Simulation summary

r2SCAN run on Mg4Fe4Co2AlGe6 [Cmm2] finished: ΔHf = -0.07 eV/atom
PBEsol run on Ti5Cu8Ga3 [Pm-3m] finished: mean linear thermal expansion coefficient at 300 K (full QHA, PBEsol) = 14.3 ×10⁻⁶ K⁻¹, degree of cancellation of the positive part of the thermal expansion by negative-γ phonon modes at 300 K with the PBEsol functional = 0.00 %
r2SCAN+rVV10 run on Y2TaTe5 [P-1] finished: ΔHf = -1.15 eV/atom
r2SCAN+U+rVV10 run on FeGeF₇ [P2/m, #10] finished: ΔHf = -2.59 eV/atom
PBEsol run on Ca3LaNi2Co2N4 [Cmm2] (remark: the magnetic order is undecided) finished: maximum on-site magnetic moment = 0.30 Bohr magnetons, saturation magnetization = 0.00 T, abs((N_↑ − N_↓)/(N_↑ + N_↓)) at EF = 0.00 %, magnetic energy difference ΔE = E_other − EFM (lowest-energy other order) = -1 meV per magnetic atom
r2SCAN run on LaYH₄ [I4₁/amd, #141] finished: ΔHf = -0.75 eV/atom
HSE06 run on ZnGe2(NH3)2(CH3)2SeS3 [P1] finished: magnetization M = 0.00 μB per atom
r2SCAN run on CaMn₂GeN₄ [Cmmm, #65] finished: average volume per atom = 10.3 Å3/atom